DFT results

crystal, symmetry, functional, elastic shear modulus [GPa], Young's modulus E [GPa]
SnTa2O6, P-1, r²SCAN, 36, 90
Ru8Al3Ge4Si3, P4mm, r²SCAN, 115, 292
BaSrSc6Ta2Os6Sb2, P4mm, r²SCAN, 52, 128
LaBiO3, P4/nmm, r2SCAN+U, 31, 76
Nd2O2Te, I4/mmm, r²SCAN, 39, 99
Cs2YBiS4, P2/c, r2SCAN+rVV10, 26, 65
La4Mg3MnBi4, P-42m, r2SCAN+rVV10, 28, 71
CaNiAs, I4_1md, r2SCAN+rVV10, 45, 115
SrHf20Se12, P2_1/m, r²SCAN, 57, 144
Ni2Pd4Cu3In3, P4/mmm, r²SCAN, 40, 111
Pd20Sb7, R-3, r²SCAN, 30, 85
BaLaYSnOS, P4/mmm, r2SCAN+rVV10, 37, 92